Compound; Symmetry; Case; Functional; Result
monoclinic As2Se3; P21/c, No. 14; Sb substitutional on Se (SbSe), on the 4e site with 2 As neighbours at a mean 2.45 Å; r2SCAN+rVV10; "nearest-neighbour distance d_NN of Sb (neighbour: Se), charge +3 2.69 Å; magnitude of the Sb displacement from its lattice site for defect charge +3 1.86 Å; nearest-neighbour distance d_NN of Sb (neighbour: As), charge +1 2.74 Å; magnitude of the Sb displacement from its lattice site for defect charge +1 0.50 Å; nearest-neighbour distance d_NN of Sb (neighbour: As), charge 0 2.69 Å; magnitude of the Sb displacement from its lattice site for defect charge 0 0.30 Å"
cristobalite-like GeSe2; I-42d, No. 122; Sb substitutional on Ge (SbGe); HSE; "nearest-neighbour distance d_NN of Sb (neighbour: Se), charge +1 2.50 Å; magnitude of the Sb displacement from its lattice site for defect charge +1 0.01 Å; nearest-neighbour distance d_NN of Sb (neighbour: Se), charge 0 2.57 Å; magnitude of the Sb displacement from its lattice site for defect charge 0 0.33 Å; nearest-neighbour distance d_NN of Sb (neighbour: Se), charge -1 2.62 Å; magnitude of the Sb displacement from its lattice site for defect charge -1 0.58 Å"